Computed values

Task: estimate the HSE result for Ga2Al2NP3 (Cm) (+2% biaxial strain in the (100) plane, other dimensions held) (remark: doubtful).
Answer: average electron effective mass 0.22 mₑ

Task: estimate the HSE06+D3(BJ) result for Si6H22N2O6P2 (P21/c) (remark: doubtful).
Answer: average electron effective mass 1.87 mₑ

Task: estimate the rVV10 result for C8H10P2 (P21/c) (pressurized to 1 GPa).
Answer: average electron effective mass 1.57 mₑ

Task: estimate the AK13 result for Pb2HgZn2Te5 (R3m) (constrained to the Cd2HgZn2Te5 lattice).
Answer: average electron effective mass 0.20 mₑ